Calculated properties

## Ni in Fm-3m, Fe on Ni's site
RPBE results
local moment on the solute: 2.8 μB
change in the total moment from the defect: 2.1 μB

## face-centered cubic Co, zinc on a lattice site (ZnCo)
RPBE results
local moment on the solute: -0.1 μB
change in the total moment from the defect: -2.4 μB